tetragonal LiGaCl4 (I-4) / r2SCAN+rVV10 / calculated density 2.43 g/cm3 / energy above the lowest-energy combination of other phases 6 meV/atom / cohesive energy of the solid 3.31 eV/atom
tetragonal LuSF (P4/nmm) / DFT-r2SCAN / calculated density 8.17 g/cm3 / energy above the lowest-energy combination of other phases 23 meV/atom / cohesive energy of the solid 5.94 eV/atom [experiment: LuSF (hexagonal β, P63/mmc): density = 6.73 g/cm³ (X-ray density)]